[In(C₂H₈N₂)(H₂O)₄]³⁺ in aqueous solution, octahedral, singlet, ligand bound by 2 amine N; ligand, in any protonation state: ethylenediamine by ωB97M-V/SMD//B3LYP-D4 with no outer waters -> IAO-derived charge on the indium atom 1.67 e, intrinsic atomic orbital charge on the ethylenediamine ligand 0.57 e, average intrinsic atomic orbital (IAO) charge per coordinated water molecule 0.19 e, q_IAO(most positive H) 0.447 e